DFT results

transition-state theory on optB88-vdW//r²SCAN+rVV10 run on clean Ru(0001), bis(ethylcyclopentadienyl)manganese adsorbed, at a gas pressure of 10 Pa, in a 1.01 nm² simulation cell (remark: not checked against measurements; crowded by its periodic images; the adsorbed molecule has a nearly broken bond; the gas's spin state is unsure) finished: log10 of the equilibrium fractional coverage by the intact molecule, ignoring reactions (250 °C) = 0.0